NbC (Fm-3m), (100) cleavage, cut between atomic planes 2.24 Å apart, with Nb and C outermost on both sides by r²SCAN => rigid decohesion energy at an opening of 1.05 Å 2.599 J/m2, rigid decohesion energy at an opening of 1.4 Å 3.067 J/m2, rigid decohesion energy at an opening of 1.9 Å 3.438 J/m2, rigid decohesion energy at an opening of 2.6 Å 3.677 J/m2, rigid decohesion energy at an opening of 3.6 Å 3.810 J/m2, unrelaxed cleavage energy at full separation 3.865 J/m2
single gas-phase pair of neutral Si and Ba atoms, lowest electronic state found, head-on collision, by centre-of-mass energy by scalar-relativistic ωB97M-V (remark: not checked against measurements) => closest-approach distance at 1 eV 2.074 Å, closest-approach distance at 3 eV 1.925 Å, closest-approach distance at 10 eV 1.687 Å, closest-approach distance at 30 eV 1.431 Å, closest-approach distance at 100 eV 1.119 Å, closest-approach distance at 300 eV 0.817 Å